Computed values

Ga1 N1, V_Ga–S_N center, net spin 2 μB at charge 0 and 1 μB at charge -1 | r2SCAN meta-GGA (remark: the carrier moves to other atoms on the way, and a lower barrier may exist; such barriers missed their lab check, and real ones can be far lower) | classical barrier to hole trapping by the defect in charge state -1, from configuration-coordinate curves 0.49 eV | ΔE_b for h⁺ capture (Marcus), initial charge state -1 0.23 eV
diamond cubic Si (space group Fd-3m), Ga on Si's site next to interstitial Fe, net spin 4 μB at charge +1 and 3 μB at charge 0 | HSE06 hybrid DFT (remark: the carrier changes its orbital on the way; from an extrapolated curve; such barriers missed their lab check, and real ones can be far lower) | ΔE_b for electron capture, q = +1 (classical, from potential energy curves along the configuration coordinate) 1.74 eV | classical barrier to hole trapping by the defect in charge state 0, from configuration-coordinate curves 0.10 eV
α-Al2O3, H_i–Si_Al center, net spin 0 μB at charge 0 and 1 μB at charge -1 | DD-r²SCAN (remark: from an extrapolated curve; such barriers missed their lab check, and real ones can be far lower) | ΔE_b for electron capture, q = 0 (classical, from potential energy curves along the configuration coordinate) 0.06 eV
beta-Ga2O3 (space group C2/m), Be on Ga's site, on the Ga site with 4 O neighbours at a mean 1.84 Å, net spin 1 μB at charge 0 and 0 μB at charge -1 | r2SCAN meta-GGA (remark: the host also self-traps holes; from an extrapolated curve; such barriers missed their lab check, and real ones can be far lower) | classical barrier to hole trapping by the defect in charge state -1, from configuration-coordinate curves 0.04 eV | ΔE_b for h⁺ capture (Marcus), initial charge state -1 0.08 eV
beta-Si3N4 (space group P63/m), interstitial O next to interstitial O, net spin 0 μB at charge -2 and 1 μB at charge -3, in a metastable form at charge -2 | HISS (remark: a lower electronic state was found; one charge is never the lowest (negative U); the pair isn't bound at some charges; such barriers missed their lab check, and real ones can be far lower) | ΔE_b for electron capture, q = -2 (classical, from potential energy curves along the configuration coordinate) 0.23 eV
Ga1 In1 O4 Zn1 (space group #10), F_i–Hf_In center, with its cations ordered, on the In site with 6 O neighbours at a mean 2.19 Å, net spin 0 μB at charge +2 and 1 μB at charge +1 | DD-r²SCAN (remark: the same atoms are lower as another defect; a lower electronic state was found; from an extrapolated curve; such barriers missed their lab check, and real ones can be far lower) | ΔE_b for electron capture, q = +2 (classical, from potential energy curves along the configuration coordinate) 0.03 eV
m-ZrO2, Ag_Zr, net spin 0 μB at charge +1 and 1 μB at charge 0 | HSE06 hybrid DFT (remark: the same atoms are lower as another defect; the spin is unsure; one charge is never the lowest (negative U); the carrier changes its orbital on the way; one vibration describes it poorly; from an extrapolated curve; such barriers missed their lab check, and real ones can be far lower) | ΔE_b for electron capture, q = +1 (classical, from potential energy curves along the configuration coordinate) 0.00 eV
anatase (TiO2), Fe_Ti, net spin 4 μB at charge 0 and 5 μB at charge -1 | HSE06 hybrid DFT (remark: the host also self-traps holes; such barriers missed their lab check, and real ones can be far lower) | classical barrier to hole trapping by the defect in charge state -1, from configuration-coordinate curves 0.00 eV | ΔE_b for h⁺ capture (Marcus), initial charge state -1 0.00 eV
Al1 N1, Pd_Al, net spin 1 μB at charge -2 and 0 μB at charge -3 | r2SCAN meta-GGA (remark: the carrier changes its orbital on the way; such barriers missed their lab check, and real ones can be far lower) | ΔE_b for electron capture, q = -2 (classical, from potential energy curves along the configuration coordinate) 0.03 eV | Marcus barrier for electron capture in charge state -2 0.03 eV
ordered Hf0.5Zr0.5O2 (space group #7), N_O, on the O site with 2 Hf + 1 Zr neighbours at a mean 2.11 Å, net spin 1 μB at charge 0 and 0 μB at charge -1, in a metastable form at charge -1 | DD-r²SCAN (remark: one charge is never the lowest (negative U); such barriers missed their lab check, and real ones can be far lower) | ΔE_b for electron capture, q = 0 (classical, from potential energy curves along the configuration coordinate) 1.25 eV | Marcus barrier for electron capture in charge state 0 1.08 eV
rutile GeO2 (space group #136), Cu_Ge, net spin 2 μB at charge -1 and 1 μB at charge -2 | HSE06 hybrid DFT (remark: such barriers missed their lab check, and real ones can be far lower) | ΔE_b for electron capture, q = -1 (classical, from potential energy curves along the configuration coordinate) 0.05 eV | Marcus barrier for electron capture in charge state -1 0.06 eV | classical barrier to hole trapping by the defect in charge state -2, from configuration-coordinate curves 0.86 eV | ΔE_b for h⁺ capture (Marcus), initial charge state -2 0.75 eV
low quartz (SiO2), Hf_Si–F_O center, net spin 0 μB at charge +1 and 1 μB at charge 0, in a metastable form at charge +1 | r2SCAN meta-GGA (remark: it has rearranged away from the named sites; one charge is never the lowest (negative U); the carrier changes its orbital on the way; one vibration describes it poorly; such barriers missed their lab check, and real ones can be far lower) | classical barrier to hole trapping by the defect in charge state 0, from configuration-coordinate curves 0.18 eV
h-BN (space group #194), H_i, net spin 0 μB at charge +1 and 1 μB at charge 0 | r2SCAN meta-GGA (remark: one charge is never the lowest (negative U); the carrier changes its orbital on the way; such barriers missed their lab check, and real ones can be far lower) | classical barrier to hole trapping by the defect in charge state 0, from configuration-coordinate curves 0.01 eV
4H-SiC, V_C–F_C center, on the quasi-cubic site of C and the quasi-cubic site of C, net spin 1 μB at charge +2 and 0 μB at charge +1, in a metastable form at charge +1 | HISS (remark: from an extrapolated curve; such barriers missed their lab check, and real ones can be far lower) | ΔE_b for electron capture, q = +2 (classical, from potential energy curves along the configuration coordinate) 0.95 eV
zinc-blende GaAs (space group F-43m), Be on Ga's site next to a vacancy of Ga, net spin 3 μB at charge -1 and 2 μB at charge -2, in a metastable form at charge -1 | HISS (remark: the spin is unsure; the pair isn't bound at some charges; the carrier changes its orbital on the way; from an extrapolated curve; such barriers missed their lab check, and real ones can be far lower) | classical barrier to hole trapping by the defect in charge state -2, from configuration-coordinate curves 0.19 eV
A-type La2O3, Bi_La, net spin 0 μB at charge +2 and 1 μB at charge +1 | HSE06 hybrid DFT (remark: one charge is never the lowest (negative U); one vibration describes it poorly; such barriers missed their lab check, and real ones can be far lower) | ΔE_b for electron capture, q = +2 (classical, from potential energy curves along the configuration coordinate) 1.29 eV | Marcus barrier for electron capture in charge state +2 0.36 eV